HSE06 hybrid DFT gives a Ga–vacancy defect pair (GaZn–VIn) in InGaZnO<sub>4</sub> (indium gallium zinc oxide) [P2/m, #10] (with an ordered cation distribution, In sublattice site surrounded by 6 O at 2.19 Å on average, net spin moment 1 μB when the charge is +1 and 2 μB when it is 0, in a metastable geometry when it is +1) (remark: may be a broken-symmetry spin state; one charge is never the lowest (negative U); the same atoms are lower as another defect; the carrier changes its orbital on the way; such barriers missed their lab check, and real ones can be far lower) a classical capture barrier from the configuration-coordinate curves (hole capture at charge 0) of 0.10 eV.

HSE06 on r2SCAN geometries predicts that a Ga atom (bonded to 4 O; 3.80 Å from the defect) at an O vacancy holding one H (charge -1; as H on metal; the missing O was bonded to 1 In and 2 Zn; nearest metals Zn at 1.8 Å, Zn at 2.0 Å, In at 2.1 Å, In at 3.3 Å and Ga at 3.4 Å) in amorphous indium gallium zinc oxide with an atomic ratio of In:Ga:Zn = 3:1:2 (remark: such values missed their lab check; a learned potential made the glass; it may ionize in a larger cell; metals trap two of the electrons, and in HSE06 such forms are almost never as stable as charge +1) has a quadrupole coupling C_Q of ⁷¹Ga of 15.1 MHz.

r2SCAN with HSE06 band edges predicts that a substitutional Ag impurity at the Ti site (AgTi) in cubic strontium titanium oxide (remark: less sure for a partly filled d or f shell; the host's gap is unsure) has a transition level above valence band (-1/-2) of 1.86 eV, a transition level below conduction band (-1/-2) of 1.47 eV, a transition level above valence band (-2/-3) of 2.40 eV and a transition level below conduction band (-2/-3) of 0.93 eV.

PBE0-D3(BJ)//ωB97X-D3(BJ) gives the vapor-phase protolysis InCp + HI → InI + C5H6 a reaction enthalpy at 298 K of -48.6 kJ/mol.

HSE06 hybrid DFT predicts that a substitutional Mn impurity at the Ga site (MnGa) in monoclinic gallia (charge -1, spin 5/2, on the Ga site with 6 O at a mean 2.00 Å, about Cs symmetry, nucleus: Ga with 4 O at 1.80 to 1.87 Å, 3.37 Å from the atom with the most spin, mean of 2 alike) (remark: the isotropic part lacks core polarization) has an isotropic ⁶⁹Ga hyperfine coupling a of 8.64 MHz and an axial ⁶⁹Ga hyperfine coupling b (A∥ = a + 2b) of 0.50 MHz.

r2SCAN meta-GGA predicts that Sr and Sn co-doped wurtzite AlN (25% and 25% of cation sites, respectively) (cell and ions relaxed to zero stress, one Al<sub>24</sub>Sr<sub>12</sub>Sn<sub>12</sub>N<sub>48</sub> SQS cell, single ferroelectric domain) (remark: the same calculation in r2SCAN+rVV10 missed its lab check; the gap is narrow, which makes responses unsure) has a piezoelectric constant d33 of 8.8 pm/V, a piezoelectric constant d31 of -3.0 pm/V, a piezoelectric constant d15 of -3.0 pm/V and a piezoelectric constant d33,f of a clamped film (along c) of 6.52 pm/V.

DD-PBE0 on HSE06 geometries gives a B–Y defect pair (BAl–YAl) in AlN (aluminium nitride) (charge -1, spin 1/2, about Cs symmetry, nucleus: Al with 4 N at 1.85 to 1.90 Å, 4.6 Å from the atom with the most spin) (remark: rough, as it's sensitive to the k-mesh; the isotropic part lacks core polarization) an isotropic ²⁷Al hyperfine coupling a of 12.3 MHz and an axial ²⁷Al hyperfine coupling b (A∥ = a + 2b) of 0.84 MHz.

r2SCAN+rVV10 gives an S vacancy with added N near the interface of amorphous Al2O3 on monolayer MoS2 (1.5 Å into the monolayer MoS2 from interface 1) (remark: one site in one model; a broken-symmetry spin state; not checked against measurements) a binding energy (positive if bound) relative to a free N atom (charge -1 before and after) of 6.54 eV and a binding energy (positive if bound) relative to a free N atom (Fermi level at the CBM of monolayer MoS2) of 6.54 eV.

r2SCAN meta-GGA gives Si at the Σ11 (113)[1-10] symmetric tilt grain boundary in bcc W (A = 1.00 nm² per solute) (remark: this method missed its lab check) a segregation energy from a substitutional site in bulk W (negative if bound) (most stable site) of -1.91 eV.

PBEsol on HSE06 geometries gives a Ga–Mg defect pair (GaSi–MgSi) in alpha-quartz silicon dioxide (charge 0, spin 1/2, about C1 symmetry, nucleus: Si with 4 O at 1.60 to 1.62 Å, 3.58 Å from the atom with the most spin) (remark: the isotropic part lacks core polarization) an isotropic ²⁹Si hyperfine coupling a of 0.39 MHz and an axial ²⁹Si hyperfine coupling b (A∥ = a + 2b) of -0.29 MHz.

r2SCAN meta-GGA predicts that an O atom (bonded to 1 In and 3 Zn; 2.74 Å from the defect) at interstitial H (charge -1; as a hydroxyl; nearest metals Zn at 2.4 Å, In at 2.5 Å, Zn at 2.8 Å, Zn at 2.8 Å and Zn at 2.9 Å) in amorphous In-Zn oxide (In:Zn = 2:1) (remark: such values missed their lab check; a learned potential made the glass; it may ionize in a larger cell; metals trap two of the electrons, and in HSE06 such forms are almost never as stable as charge +1; includes a lasting rearrangement of the glass) has a quadrupole coupling C_Q of ¹⁷O of 2.70 MHz and a field-gradient asymmetry η of 0.28.

r2SCAN on HSE06 geometries gives an Al–B defect pair (AlB–BN) in hexagonal boron nitride (at the measured lattice, charge +1, spin 1/2, about Cs symmetry, nucleus: B with 2 N at 1.40 to 1.46 Å and 1 B at 1.60 Å, 1.6 Å from the atom with the most spin, mean of 2 alike) a quadrupole coupling eQVzz/h of ¹¹B of 3.96 MHz and a net spin on the atom (in its Voronoi cell) of 0.024 electrons.

PBE0-D3(BJ)/SMD//B3LYP-D4 gives the aqueous-phase HF plus H<sub>3</sub>O⁺ step cleaving the Ge-Ge bond of Ge(OH)<sub>3</sub>-GeH<sub>3</sub> (cluster representation of germanium) (3 more waters included explicitly, 1 mol dm⁻³ etchant with its components already associated, proceeds associatively) (remark: this method missed its lab check) a Gibbs energy of the reactant complex relative to the separated reactants (25 °C) of 10.1 kJ/mol, a Gibbs energy of the first transition state relative to the separated reactants (Ge-F forms and 2 H transfers, 25 °C) of 43.6 kJ/mol, a Gibbs energy of the first intermediate relative to the separated reactants (adduct, 25 °C) of 19.1 kJ/mol, a Gibbs energy of the second transition state relative to the separated reactants (Ge-Ge breaks and 2 H transfers, 25 °C) of 174.2 kJ/mol, a Gibbs energy of the second intermediate relative to the separated reactants (with the bond broken and a new group on the center, 25 °C) of 172.6 kJ/mol and a Gibbs energy of the product complex relative to the separated reactants (25 °C) of 24.6 kJ/mol.

harmonic transition-state theory on r2SCAN+rVV10//rev-vdW-DF2 predicts that the reaction CH2C(CH)CH2* → CH2C(C)CH2* + H* on Al/Ru-terminated RuAl(110) (remark: the same calculation in rev-vdW-DF2 missed its lab check on barriers; the slab's lower magnetic state isn't used) has a log10 of the forward rate constant in s⁻¹ (200 °C) of 7.2, a log10 of the forward rate constant in s⁻¹ (300 °C) of 8.2, a log10 of the forward rate constant in s⁻¹ (400 °C) of 9.0 and a log10 of the backward rate constant in s⁻¹ (300 °C, per site at unit coverages) of 6.0.

r2SCAN+rVV10 on rescaled r2SCAN geometries gives the V_Al–P complex in RhAl (rhodium aluminide) [Pm-3m, #221] (P adjacent to 8 Rh and 6 Al) (remark: not checked against measurements; the small cell strains the interstitial, raising its energy) a binding energy of interstitial P to the vacancy (positive if they attract, without zero-point energy) of 5.36 eV and a binding energy of interstitial P to the vacancy (positive if they attract, with zero-point energy from r2SCAN) of 5.40 eV.

TASK on r2SCAN+rVV10 geometries predicts that 2H-WSe<sub>2</sub>:Tc (P63/mmc, [Tc] = 6.7×10²⁰ cm⁻³, 4.17% of W sites) (bulk, supercell with neutral dopants, fixed undoped r2SCAN+rVV10 lattice, Wyckoff site symmetry mm2, spin-orbit coupling omitted) (remark: not checked against measurements; another form is close in energy, and other methods may prefer it) has a magnetic moment per dopant of 1 μB, a magnetic moment on Tc of 0.57 μB and a magnetic moment on Tc's neighbors of 0.04 μB.

RPBE predicts that a C–vacancy defect pair (C<sub>i</sub>–v<sub>Ti</sub>) in Ti<sub>5</sub>Si<sub>3</sub> (pentatitanium trisilicide) [P6<sub>3</sub>/mcm, #193] (V_Ti at Wyckoff 4d) (remark: not checked against measurements; a lower pair with a displaced host atom isn't counted; only metastable, as the same atoms are lower as a pair) has a formation energy relative to that of C's most stable site (extreme Ti-rich limit, where a native defect costs no energy) of 6.19 eV, a formation energy relative to that of C's most stable site (extreme Si-rich limit, where a native defect costs no energy) of 4.77 eV and a formation energy relative to that of C's most stable site (chemical potentials midway between their two extremes) of 5.48 eV.

PBEsol ΔSCF on r2SCAN geometries gives a Zn–Zr defect pair (ZnIn–ZrIn) in bixbyite indium sesquioxide [Ia-3, #206] (charge 0, on the In site with 6 O at 2.18 Å and the In site with 6 O at 2.13 to 2.23 Å, atom: Zn with 6 O at 2.10 to 2.33 Å, part of the defect) (remark: such values missed their lab check, which had only other elements) a core-level Zn 2p binding-energy shift (relative to Zn on In's site at charge -1) of 0.48 eV.

r2SCAN meta-GGA predicts that a C dangling bond (backed by three C) near the SiO<sub>2</sub>/diamond(111) interface (0.9 Å into the diamond from interface 2) (remark: one site in one model; the same calculation in HSE06 failed its lab check on Si and SiC) has a transition level above valence band of diamond (0/-1) of 2.65 eV.

RPBE ΔSCF on r2SCAN+rVV10 geometries predicts that an Al atom (bonded to 4 Co of the surface) of the adsorbed product of the step AlMe* → Al* + Me* (earlier: AlMe3 monomer dissociates at its bond to Me, then the fragment gives Me to the face) on clean Co(0001) surface (coverage = 1.19/nm2) (remark: its lab check passed, but had no case like this; its calibration, in a metal, may not carry over; the product may have lower forms) has a core-level Al 2p3/2 binding energy (from the Fermi level, calibrated to one measured line) of 72.25 eV.

r2SCAN meta-GGA gives a substitutional Sn impurity at the Ta site (SnTa) in TaN (tantalum mononitride) [P-62m, #189] (lowest-energy inequivalent site) a Bader charge of Sn of 0.77 e, a magnetic moment of Sn of 0 μB, a relaxation volume of 3.9 Å³ and a shortest Sn-N distance of 2.22 Å.

B2GP-PLYP-D3(BJ)//ωB97X-D3(BJ) gives the gas-phase dissociation As(NEt2)2(OH) → As(NEt2)2 + OH (remark: not checked against measurements) a bond dissociation energy at 0 K of 3.59 eV.

r2SCAN with HSE06 band edges gives the Ni interstitial (Ni<sub>i</sub>) in MgSe<sub>4</sub>Zn<sub>3</sub> [P-43m, #215] (alloy with an ordered atomic arrangement) (remark: a lower state may be missing) a highest stable charge of 2 e and a lowest stable charge of 0.00 e.

PBEsol + Landauer transport predicts that Cl at the symmetric Σ9 (114)[1-10] tilt GB in Ir (fcc) (dopant on Ir site, 3.19 dopant atoms/nm²) (remark: the same calculation in r2SCAN missed its lab check on pure metals' clean boundaries; a lower structure may exist; may not be converged) has a specific resistance added to the clean boundary's of 0.175 fΩ m², a specific resistance of 0.718 fΩ m², a mean electron reflection probability of 59.7 % and a Landauer conductance per area of 0.8319 ×10¹⁵ S/m².